Simulation summary

With r2SCAN, we obtain for an O atom (bonded to 2 In, 1 Ga and 1 Zn; 2.97 Å from the defect) at an O vacancy holding one H (charge -1; as H on metal; the missing O was bonded to 3 In and 1 Zn; nearest metals Zn at 1.7 Å, In at 2.0 Å, In at 2.3 Å, In at 2.3 Å and Zn at 3.0 Å) in InGaZnO4 (amorphous) (remark: such values missed their lab check; a learned potential made the glass; it may ionize in a larger cell; metals trap two of the electrons, and in HSE06 such forms are almost never as stable as charge +1) a ¹⁷O NMR quadrupolar coupling parameter C_Q of 1.67 MHz and a quadrupole asymmetry parameter η of 0.22.
Calculations on an O atom (bonded to 1 In, 1 Ga and 1 Zn; 3.19 Å from the defect) at an O vacancy holding one H (charge +1; as H on metal; the missing O was bonded to 1 In, 2 Ga and 1 Zn; nearest metals Ga at 1.8 Å, Ga at 2.1 Å, In at 2.2 Å, Zn at 2.4 Å and Zn at 3.6 Å) in amorphous In-Ga-Zn oxide (In:Ga:Zn = 1:2:1) with HSE06 on r²SCAN geometries (remark: such values missed their lab check; a learned potential made the glass) yield a ¹⁷O NMR quadrupolar coupling parameter C_Q of 4.60 MHz.
With LAK on r²SCAN geometries, we obtain for an O atom (bonded to 1 In, 1 Ga and 1 Zn; 2.62 Å from the defect) at an O vacancy (charge +2; the missing O was bonded to 2 In and 2 Zn; nearest metals In at 2.0 Å, In at 2.2 Å, Zn at 2.7 Å, Zn at 3.2 Å and Zn at 3.7 Å) in amorphous In-Ga-Zn-O (In:Ga:Zn = 1:3:2) (remark: such values missed their lab check; a learned potential made the glass) a ¹⁷O NMR quadrupolar coupling parameter C_Q of 5.76 MHz.
Calculations on an O atom (bonded to 4 In; 3.06 Å from the defect) (the higher in coupling of 2 such) at an O vacancy holding two H (charge 0; as two H on metals; the missing O was bonded to 4 In; nearest metals In at 2.1 Å, In at 2.4 Å, In at 2.7 Å, In at 2.8 Å and In at 3.5 Å) in In2O3 (amorphous) with LAK on r²SCAN geometries (remark: such values missed their lab check; a learned potential made the glass; includes a lasting rearrangement of the glass) yield a ¹⁷O NMR quadrupolar coupling parameter C_Q of 2.39 MHz.